{"formula": "Li2CdSnS3Se", "sg": "Cm", "xc": "hybrid DFT (HSE06)", "mean distance from Li to its 4 nearest neighbours [Å]": 2.459}
{"formula": "RhSn2", "sg": "Fm-3m", "xc": "DFT (r2SCAN)", "density [g/cm³]": 8.818, "mean distance to the nearest neighbour [Å]": 2.751, "lattice constant a [Å]": 6.353, "mean distance from the Rh site to its 8 nearest neighbours [Å]": 2.751, "lab value": "RhSn2 (CoGe2 type): density 9.39 g/cm³ (low-temperature form)"}